{"compound": "CrPd14Ga", "space_group": "P4/mmm", "system": "neutral B interstitial, 32-atom cell", "method": "N12", "remark": "doubtful: the run may have ended in a false, metastable or unconverged electronic or spin state", "density of states N(E) averaged over approximately E_F ± 0.4 eV [states/eV per atom]": 1.242, "total spin magnetic moment of the cell [μ_B]": 0.003, "maximum local spin moment [μ_B]": 0.000}